DFT results

[DFT-r2SCAN] As in place of Si at the Σ = 5 (310) symmetric tilt grain boundary (tilt axis [001]) in fluorite NiSi2, substituting on the most compressed Si site, one solute atom per 0.92 nm² (remark: not checked against measurements): energy change on moving the solute from a substitutional site in bulk NiSi2 to the segregation site = 0.24 eV
[RPBE] S substituting for Ni at the metastable form of the coincidence interface of Si-terminated NiSi2(111) with N-terminated TiN(111), one solute atom per 0.88 nm², matched at 7:12 surface cells, rotated by 10.9°, TiN strained by -2.8% and -2.8% (remark: not checked against measurements; an idealized interface, with no sites tried inside the TiN; the clean interface may be only metastable): minimum segregation energy over all sites, relative to a substitutional site in bulk NiSi2 (negative if bound) = -2.93 eV